DFT results

Calculations on a (112)-oriented surface of C3S2 (carbon subsulfide) (space group Cmce, orthorhombic) with r2SCAN+rVV10 yield a surface formation energy of 0.12 J/m².

With r²SCAN, we obtain for a (001)-oriented Ti4NbOs surface (space group C2/m, monoclinic) a surface formation energy of 2.30 J/m².

With r2SCAN+rVV10, we obtain for a (11-20)-oriented LiMg4SbTe3 surface (space group R3m, rhombohedral) a surface formation energy of 0.48 J/m².

With r²SCAN, we obtain for a (121)-oriented Y3ScAl4O12 surface (space group Pm, monoclinic) a surface formation energy of 1.71 J/m².

With r²SCAN, we obtain for a (01-12)-oriented Ho2ScHfRe6Os2 surface (space group P3m1, trigonal) a surface formation energy of 2.65 J/m².

Calculations on a (110)-oriented TbBiTe surface (space group P4/nmm, tetragonal) with r2SCAN+rVV10 yield a surface formation energy of 0.70 J/m².

Calculations on the (0001) surface of MnNi2CdSn (space group P3m1) with r²SCAN yield a surface formation energy of 0.96 J/m².

Calculations on the (20-1) surface of TiSi17N24 (space group Pm) with r²SCAN yield a surface formation energy of 2.18 J/m².

With r2SCAN+rVV10, we obtain for a (112)-oriented HfCoP surface (space group Pnma, orthorhombic) (spin polarization neglected) a surface formation energy of 2.52 J/m².

With r²SCAN, we obtain for a (112)-oriented MnFe3Ga surface (space group P2_1/m, monoclinic) a surface formation energy of 1.96 J/m².

Calculations on a (011)-oriented K2UW2O10 surface (space group Pnma, orthorhombic) with r²SCAN yield a surface formation energy of 0.44 J/m².

With r²SCAN, we obtain for a (103)-oriented La2O surface (space group P4/mmm, tetragonal) a surface formation energy of 0.84 J/m².

Calculations on a (010)-oriented GaSiAs surface (space group Imm2, orthorhombic) (another termination) with r²SCAN yield a surface formation energy of 0.71 J/m².

Calculations on the (001) surface of Ba2Sr3O(O2)4 (space group C2) with r²SCAN (remark: perhaps lowered by a distortion) yield a surface formation energy of 0.50 J/m².

Calculations on a (10-11)-oriented Hf5NbC6 surface (space group P3_112, trigonal) with r²SCAN yield a surface formation energy of 3.46 J/m².

Calculations on a (011)-oriented Ti10O19 surface (space group P-1, triclinic) with r²SCAN yield a surface formation energy of 1.13 J/m².

Calculations on the (21-30) surface of SrCo2Al9 (space group P6/mmm) (no spin) with r²SCAN yield a surface formation energy of 1.53 J/m².

Calculations on a (110)-oriented Mg2SnSiP4 surface (space group I-4, tetragonal) with r2SCAN+rVV10 yield a surface formation energy of 0.96 J/m².

With r²SCAN, we obtain for a (001)-oriented Lu5CdSc5SiO18 surface (space group Pc, monoclinic) (remark: may be polar) a surface formation energy of 1.18 J/m².

With r²SCAN, we obtain for a (221)-oriented Hf3Pt surface (space group Pm-3n, cubic) a surface formation energy of 1.89 J/m².

Calculations on a (111)-oriented KLa2InO5 surface (space group I4/mcm, tetragonal) with r²SCAN yield a surface formation energy of 0.84 J/m².

Calculations on a (100)-oriented Sc3ZrAs4 surface (space group Pm-3m, cubic) with r²SCAN yield a surface formation energy of 0.74 J/m².

Calculations on a (11-1)-oriented TaWFeCoGeSi surface (space group P1, triclinic) (spin polarization neglected) with r²SCAN (remark: may be polar) yield a surface formation energy of 2.70 J/m².

Calculations on a (130)-oriented CuAl3PN5 surface (space group C222_1, orthorhombic) with r²SCAN (remark: may be polar) yield a surface formation energy of 2.39 J/m².